We ran LAK on r²SCAN geometries on an O atom (bonded to 3 In at 2.11 to 2.26 Å) in low-density a-InGaZnO$_4$ model with ρ = 4.75 g·cm⁻³ (non-defective cell, melt-quench realization 1) (remark: such values missed their lab check; a learned potential made the glass) and found that its C_Q (e²qQ/h) of ¹⁷O is 3.44 MHz.